When an interstitial hydrogen atom in rutile (titanium dioxide) (charge 0, spin 1/2, about C1 symmetry, nucleus: Ti with 6 O at 1.90 to 2.01 Å, 3.56 Å from the atom with the most spin) is calculated with DD-PBE0 on HSE06 geometries (remark: hardly checked against measurements for such a metal; much of the isotropic part may be the PAW potential's error; the orbital term is left out, and may be large), the isotropic HFCC of titanium-47 is -3.21 MHz.